Q: What does r2SCAN give for Zr3Sb (No. 82)?
A: The E_form is -0.58 eV per atom.

Task: estimate the PBEsol result for B2 ScRh (No. 221).
Answer: electrical resistivity at 300 K 3.6 micro-ohm cm

Q: What does r2SCAN give for MgBe2Cl6 (No. 21)?
A: The E_form is -1.76 eV per atom.

Task: estimate the r2SCAN+D4 result for AlOI (No. 59).
Answer: E_form -1.99 eV per atom